Computed values

*CH$_3$CH$_2$CH$_3$ → *CH$_3$CH$_2$CH$_2$ + *H on Al$_3$Ti(110) (Al-terminated) by optB88-vdW//rev-vdW-DF2 (remark: not checked against measurements) => reaction energy for separately adsorbed reactants and products 0.53 eV
HI* + Cl* → HCl* + I* on Rh(111) by RPBE//rev-vdW-DF2 (remark: not checked against measurements) => reaction energy for separately adsorbed reactants and products -0.55 eV
Si(100)-(2×1):H with one H per dimer atom, reaction [C4H9O3P]H* + MoCl5 → [C4H9O3P]MoCl4* + HCl at a full inhibitor layer of butylphosphonic acid (bound by BuPO3H2 + H* → PC4H10O3* + H2; 5.1 per nm²), 1.18 nm² surface unit cell by HSE06-D3(BJ)//r2SCAN+rVV10 (remark: not checked against measurements; a chelated product may be lower; the separated products may be too high) => ΔE$_{rxn}$ (separated reactants → separated products) 1.20 eV
C$_2$H$_5$(ads) → C$_2$H$_4$(ads) + H(ads) on RuAl(100) (Al termination, Al precoverage 9.3 nm⁻²), 1.07 nm² surface supercell by optB88-vdW//rev-vdW-DF2 (remark: not checked against measurements) => reaction energy for separately adsorbed reactants and products 0.47 eV
the reaction SiH3SiHSiH3* → SiH3SiH* + SiH3* on Si-terminated C54-TiSi2(111) by r2SCAN+rVV10//rev-vdW-DF2 (remark: not checked against measurements) => reaction energy for separately adsorbed reactants and products -0.21 eV
hydroxylated m-ZrO$_2$(-111) with 4.5 bridging OH/nm², reaction O-H* + HfCl4 → O-HfCl3* + HCl at a full inhibitor layer of butanethiol (bound by BuSH + OH* → C4H9S* + H2O; 3.0 per nm²), 1.33 nm² surface unit cell by ωB97M-V//r2SCAN+rVV10 (remark: not checked against measurements) => ΔE$_{rxn}$ (separated reactants → separated products) -1.24 eV
Ir(CH$_2$CCH$_2$)(CO)$_3$* → Ir(CO)$_3$* + CH$_2$CCH$_2$* on Ir(111) by RPBE//rev-vdW-DF2 (remark: this method puts whole depositions too far uphill) => reaction energy for separately adsorbed reactants and products -0.48 eV
otherwise H-passivated Ge(001)-(2×1) surface with the first atom dimerized with a single Sb atom, reaction Cl* + H* → HCl(g) (recombinative desorption) at neighbouring atoms of two dimers in one row (Ge-Cl and Ge-H), hydrogen-free antimony atom, 2.56 nm² lateral cell by HSE06-D3(BJ)//r2SCAN+rVV10 (remark: not checked against measurements) => ΔE to the non-interacting products (reaction energy) 2.31 eV